Computed values

DD-PBE0 on HSE06 geometries run on m-ZrO2, vacancy–magnesium defect pair (V_O–Mg_Zr), charge +1, spin 1/2, on the O site with 3 Zr at a mean 2.09 Å, about C1 symmetry, nucleus: Zr with 7 O at 2.04 to 2.28 Å, 4.64 Å from the atom with the most spin (remark: this charge is never the stable one; the isotropic part lacks core polarization) finished: axial ⁹¹Zr hyperfine coupling b (A∥ = a + 2b) = -1.12 MHz